O vacancy near the interface of SiO2 on the polar faces of Al0.25Ga0.75N, SiO2/Al0.25Ga0.75N interface #2 (N-polar, (000-1)), 5.8 Å on the amorphous SiO2 side, bonded to 2 Si
functional: HSE06 hybrid DFT
remark: one site in one model; a nearby site is lower; a lower state of another sort isn't counted; not converged with the cell's size; this method missed its lab check
transition level above valence band of Al0.25Ga0.75N (+2/0): 1.27 eV
transition level below conduction band of Al0.25Ga0.75N (+2/0): 2.45 eV
transition level above valence band of amorphous SiO2 (+2/0): 2.10 eV
transition level below conduction band of amorphous SiO2 (+2/0): 5.37 eV

interstitial H near the interface of Al2O3 on Al0.25Ga0.75N(0001), 5.0 Å into the Al0.25Ga0.75N from interface 2, the N face, (000-1), of Al0.25Ga0.75N against Al2O3, bonded to 1 N at charge +1, bonded to 1 Al + 2 Ga at charge -1
functional: HSE06 hybrid DFT
remark: one site in one model; this method missed its lab check
transition level above valence band of Al0.25Ga0.75N (+1/-1): 2.99 eV
transition level below conduction band of Al0.25Ga0.75N (+1/-1): 0.73 eV
transition level above valence band of amorphous Al2O3 (+1/-1): 4.03 eV
transition level below conduction band of amorphous Al2O3 (+1/-1): 1.41 eV